Computed values

1. Cu$_{2}$S$_{2}$SeSi [Imm2, #44]: r²SCAN (remark: signs depend on the cell's orientation) e$_{15}$ 0.10 C/m², e$_{24}$ 0.01 C/m², e$_{31}$ 0.05 C/m², e$_{32}$ -0.01 C/m², e$_{33}$ -0.04 C/m²
2. LiCuO [I4/mmm]: r²SCAN low-frequency dielectric constant 7.9
3. Br$_{9}$Rb$_{3}$Sb$_{2}$ [P$\bar{3}$m1, #164]: r2SCAN and r2SCAN+rVV10 (remark: has imaginary modes) high-frequency dielectric constant ε$_{∞}$ 4.26, refractive index 2.06, birefringence 0.014, reflectance in the transparent region below the gap 0.121, electronic polarizability α$_{e}$ 61.9 Å³ per formula unit, maximum polar-mode LO frequency ω$_{LO}$ 212 cm⁻¹
4. TaCl$_{4}$ (tantalum chloride) [C2/m, #12]: r2SCAN + spin-orbit coupling (remark: The undoped crystal's own electrons and holes change the coefficient by 10 μV/K or more up to 10¹⁹ per cm³ at 900 K, and the second set's often at heavier doping and lower temperature too. Those values, of which some even have their sign reversed, hang on the gap, and on giving electrons and holes the same relaxation time. r2SCAN usually makes a gap too narrow. HSE06 gives these bands a gap of 2.09 eV; The holes are so heavy that they may hop rather than move in bands, which the calculation assumes) intrinsic Seebeck coefficient at 900 K with DOS scattering -793 μV/K